Calculated properties

orthorhombic K$_2$Li$_{14}$Zr$_3$O$_{14}$ (No. 71) by r2SCAN -> theoretical least direct gap 5.26 eV
triclinic AuCl$_2$ (No. 2) by HSE06 -> theoretical least direct gap 1.84 eV
tetragonal AgGaI$_4$ (No. 112) by HSE06 -> theoretical least direct gap 2.65 eV
orthorhombic NaFeSe$_2$ (No. 26) by r2SCAN -> theoretical least direct gap 1.27 eV
CsZn4AsP2 (P4/mmm, #123) by HSE06 -> theoretical least direct gap 0.87 eV, density 4.89 g/cm³, energy above competing phases 10 meV/atom
orthorhombic CdMn$_2$O$_3$ (No. 44) by r2SCAN+U -> theoretical least direct gap 0.15 eV
RbK2AlF6 (Fm-3m, #225) by HSE06 -> theoretical least direct gap 8.13 eV, density 2.92 g/cm³, energy above competing phases 61 meV/atom
Cs$_2$AgBiCl$_6$ double perovskite (No. 225) by HSEsol -> theoretical least direct gap 3.77 eV, density 4.31 g/cm³, energy above competing phases -14 meV/atom
monoclinic Cs$_2$HfTe$_3$ (No. 15) by PBE -> theoretical least direct gap 1.08 eV
hexagonal Li$_4$OI$_2$ (No. 174) by PBE -> theoretical least direct gap 2.62 eV
Fr2GeH6 (Fm-3m) by r2SCANh -> theoretical least direct gap 2.68 eV, density 5.14 g/cm³
double perovskite NiMn$_2$ReO$_6$ by r2SCAN+U -> theoretical least direct gap 0.37 eV